DFT results

Within r2SCAN+U, the V_Mo⁰ defect in rutile MoO2 (P4_2/mnm) (Mo-rich) is found to have a formation energy E_f of 4.99 eV.
Within r²SCAN, the V_O⁰ defect in orthorhombic Nb2O5 (P2_12_12_1) (site 4a at 0.14 0.61 0.39, O-rich) is found to have a formation energy E_f of 5.11 eV.
Within r²SCAN, the V_Zn⁰ defect in LiNbO3-type ZnGeO3 (R3c) (Zn-rich) is found to have a formation energy E_f of 6.11 eV.
The V_Te⁰ defect in monoclinic K3Dy2YTe6 (C2/m) (site 4i at 0.24 0 0.71, Te-rich) was studied in r2SCAN+rVV10, where its formation energy E_f equals 4.52 eV.